Computed values

Crystal  System  Theory  Remark  Result
wet-etch step in which HF in water breaks the Ge-Si bond of the SiGe cluster model Ge(SiH₃)(OH)₂-SiH₃  microsolvated with 1 extra H2O, 1 mol·L⁻¹ etchant, adduct-free direct route  ωB97M-V/SMD//B3LYP-D4  this method missed its lab check; ωB97M-V's barriers for Ge and SiGe are far above those from measured etch rates  gas-phase electronic component of the free-energy barrier at 25 °C 129.6 kJ/mol; continuum solvation contribution to the Gibbs energy of activation at 25 °C 24.4 kJ/mol; ΔZPE‡ at 25 °C -5.1 kJ/mol; thermal enthalpy component of the free energy barrier at 25 °C -0.1 kJ/mol; entropic barrier −TΔS‡ at 25 °C 43.4 kJ/mol
H₃O⁺-mediated Si–O bond hydrolysis in Si(CH₃)(OH)₂–OSiH₃ (low-k SiCOH cluster model) in aqueous solution  associative pathway, 2 additional explicit waters, etchant concentration 1 mol/L  ωB97M-V/SMD//B3LYP-D4  this method missed its lab check; probably too high, as the hydronium must stay beside the bond  gas-phase electronic component of the free-energy barrier at 25 °C -37.9 kJ/mol; continuum solvation contribution to the Gibbs energy of activation at 25 °C 66.0 kJ/mol; ΔZPE‡ at 25 °C 6.3 kJ/mol; thermal enthalpy component of the free energy barrier at 25 °C -2.4 kJ/mol; entropic barrier −TΔS‡ at 25 °C 54.8 kJ/mol
water attack on the SiN_x model cluster Si(NH₂)₂(OH)-NHSiH₃ in the aqueous phase with rupture of the Si–N bond  6 additional explicit water molecules, pure water, associative mechanism  ωB97M-V/SMD//B3LYP-D4  this method missed its lab check; ωB97M-V's Si-N barriers are far below those from measured etch rates  gas-phase electronic component of the free-energy barrier at 25 °C 30.7 kJ/mol; continuum solvation contribution to the Gibbs energy of activation at 25 °C -50.7 kJ/mol; ΔZPE‡ at 25 °C 15.6 kJ/mol; thermal enthalpy component of the free energy barrier at 25 °C -7.0 kJ/mol; entropic barrier −TΔS‡ at 25 °C 62.0 kJ/mol
the aqueous cleavage of the Zr-N bond of Zr(OH)3-NHZr(OH)3 (a cluster model of the oxidised surface of a nitride of Zr) by H2O2 (keeping its O-O bond)  3 further explicit waters, etchant at 1 mol/L, a path on which the metal first binds the new group  ωB97M-V/SMD//B3LYP-D4  this method missed its lab check; the metal has fewer neighbors than in many solids, so may react far more easily than its film; the metal may hold too few waters; ωB97M-V's barriers on metals are below measured ones; forms with a further bridge, which can be much lower, were left out  gas-phase electronic component of the free-energy barrier at 25 °C 64.5 kJ/mol; continuum solvation contribution to the Gibbs energy of activation at 25 °C -2.7 kJ/mol; ΔZPE‡ at 25 °C -5.1 kJ/mol; thermal enthalpy component of the free energy barrier at 25 °C -1.9 kJ/mol; entropic barrier −TΔS‡ at 25 °C 3.8 kJ/mol
Sn-O bond-breaking reaction in aqueous etching of Sn silicate by the F⁻ ion (cluster model Sn(OH)₃-OSi(OH)₃)  3 additional explicit water molecules, 1 M etchant, pathway in which the metal first binds the incoming group  ωB97M-V/SMD//B3LYP-D4  this method missed its lab check; the metal has fewer neighbors than in many solids, so may react far more easily than its film; the metal may hold too few waters; ωB97M-V's barriers on metals are below measured ones; forms with a further bridge, which can be much lower, were left out  gas-phase electronic component of the free-energy barrier at 25 °C 31.0 kJ/mol; continuum solvation contribution to the Gibbs energy of activation at 25 °C 8.6 kJ/mol; ΔZPE‡ at 25 °C 1.9 kJ/mol; thermal enthalpy component of the free energy barrier at 25 °C -1.9 kJ/mol